Q: What does r²SCAN give for GeN2Sr2 [#135]?
A: The rms displacement along one axis at 298 K (Sr) is 0.085 Å, the rms displacement along one axis at 298 K (Ge) is 0.084 Å and the rms displacement along one axis at 298 K (N) is 0.091 Å.